First-principles data

[r2SCAN+rVV10] Si32P4O74 model of phosphosilicate glass with one phosphorus atom per eight silicon atoms, reaction P-O + NH3 → P-NH2 + H-O of one molecule with one P-O bond, P–O scission at a site chosen as representative, 1.56 Å bond, target P bound to 4 O, leaving-group O shared by 1 P and 1 Si with a bridging angle of 143° (remark: the glass is a bond-switching model): change in zero-point energy on reaction (from the free molecule and the empty glass) = 0.08 eV
[DD-PBE0] an O vacancy holding one H in amorphous In-Ga-Zn oxide (In:Ga:Zn = 4:2:3), Fermi level at the conduction band minimum, against ½O2 and ½H2 (remark: a learned potential made the glass; not checked against measurements; some of its traps are shallow in r2SCAN, and may ionise in a larger cell): σ(E_f) over sites, q = -1 = 0.47 eV
[ωB97M(2) with measured sublimation enthalpies and rev-vdW-DF2's formation energy of the solid] reaction Ru(Me-amd)2(CO)2(g) + 3 [Al(N(CH3)2)3]2(g) → RuAl6(s) + 2 CH3CHNCH3(g) + 9 HN(CH3)2(g) + 9 CH3NCH2(g) + CH2NH(g) + HCN(g) + 2 CO(g), Me-amd: N,N'-dimethylacetamidinate (remark: the same calculation in ωB97M-V missed its lab check): enthalpy of reaction at 298 K = 23.40 eV
[rev-vdW-DF2] bare monoclinic WO3(001), ordered monolayer of the thiol C2H6S (R-SH → RS* + H*, R = ethyl, H* on a surface anion) (remark: this kind of calculation missed its lab check; at one density or more, protons moved, so the layer isn't quite the equation's product): coverage Γ with the lowest energy per adsorbed molecule (1.84 or 3.69) = 3.69 molecules/nm²
[ωB97M-V//ωB97X-D3(BJ)] RuBr3⁻ + Cl dissociation channel of isolated RuClBr3⁻ (remark: not checked against measurements; a ground state's spin is unsure): ΔE of dissociation at 0 K = 2.61 eV
[harmonic transition-state theory on rev-vdW-DF2] surface reaction NH3* + O* ⟶ NH2* + OH* on the Ni(111) slab (remark: this method missed its lab check on barriers): log10 of the reverse rate constant in s⁻¹ at 300 °C, per site at unit coverages = 7.3
[rev-vdW-DF2] atomic N adlayer on the Si/Ti-terminated C54-TiSi2(131) surface (a < b < c), lateral cell area: 1.11 nm² (remark: not checked against measurements; lies above a mixture of thinner and denser layers in rev-vdW-DF2): integral formation energy per adsorbate at 5.4 nm⁻², referred to gaseous N2 = -1.27 eV
[r2SCAN+rVV10] wz-AlN:B,La with 12.5% B and 12.5% La as percentages of all cation sites, 0 GPa, Al36B6La6N48 quasirandom supercell, single configuration: ECN(Al) = 3.9, average bond length of Al = 1.902 Å, ECN(La) = 4.0, average bond length of La = 2.352 Å, ECN(B) = 3.0, average bond length of B = 1.495 Å
[r2SCAN+rVV10//PBE0-D3(BJ)] the gas-phase reaction Ni(acac)2 → Ni(acac) + acac, acac: acetylacetonate (remark: not checked against measurements; a ground state's spin is unsure): reaction enthalpy ΔrH at T = 298 K = 399.1 kJ mol⁻¹
[rev-vdW-DF2] W(cyclo[CCHCHCHCH])Cp adsorbed on W(110) (remark: this method missed its lab check): E_form (ref. W(s), CH4(g), H2(g)) = 8.27 eV
[r²SCAN] InGaZnO4 in the amorphous phase, In atom (neighbours O at 2.05, 2.15, 2.16, 2.26, 2.26 and 2.29 Å; nearest metal Ga at 3.04 Å; 4.52 Å from the defect) at an O vacancy (charge +1; the missing O was bonded to 1 In, 1 Ga and 1 Zn; nearest metals Ga at 1.8 Å, In at 2.1 Å, Zn at 2.7 Å, Zn at 3.0 Å and Ga at 3.4 Å) (remark: not checked against measurements; a learned potential made the glass; this method's Ga and In couplings were 30 to 70% too small in two measured radicals; the isotropic part lacks core polarization; this form is never the stable one in HSE06): isotropic hyperfine constant A_iso of ¹¹⁵In = 63.4 MHz, principal value of A(¹¹⁵In) with the smallest magnitude = 62.9 MHz, ¹¹⁵In hyperfine coupling tensor principal component (intermediate in magnitude) = 63.1 MHz, largest-magnitude principal value of the ¹¹⁵In hyperfine tensor = 64.1 MHz
[r2SCAN + Boltzmann transport with a constant mean free path] TaNi2 (I4/mmm), r2SCAN structure (remark: not checked against measurements; the lattice has imaginary phonons at 295 K in one or more functionals): transverse Lorentz-force magnetoresistance Δρ/ρ (mean over three axes, B × MFP = 100 T nm) = 0.27 %, transverse Lorentz-force magnetoresistance Δρ/ρ (mean over three axes, B × MFP = 1000 T nm) = 17 %, relative resistivity change from orbital motion in a longitudinal magnetic field, averaged over three axes at Bℓ = 100 T nm = 0.14 %, relative resistivity change from orbital motion in a longitudinal magnetic field, averaged over three axes at Bℓ = 1000 T nm = 8.2 %